| crystal | symmetry | case | method | remark | electric quadrupole interaction constant eQV_zz/h of O-17 [MHz] | local spin population from Voronoi analysis [electrons] |
|---|---|---|---|---|---|---|
| alpha-quartz SiO2 | - | fluorine interstitial complexed with a nitrogen substitutional on oxygen, charge -1, spin 1/2, about C1 symmetry, nucleus: O with 2 Si at 1.61 Å, 3.35 Å from the atom with the most spin | r2SCAN on HSE06 geometries | - | -5.34 | 0.006 |
| baddeleyite-type HfO2 | - | tin substitutional on hafnium, charge -1, spin 1/2, about C1 symmetry, nucleus: O with 2 Hf at 2.02 to 2.10 Å and 1 Sn at 2.09 Å, 2.09 Å from the atom with the most spin | r2SCAN on HSE06 geometries | this charge is never the stable one | -2.58 | 0.066 |
| α-Al2O3 | R-3c | C on O's site, charge +1, spin 1/2, about C1 symmetry, nucleus: O with 1 C at 1.56 Å and 3 Al at 1.86 to 2.06 Å, 1.56 Å from the atom with the most spin | r2SCAN on HSE06 geometries | this charge is never the stable one | -8.57 | 0.032 |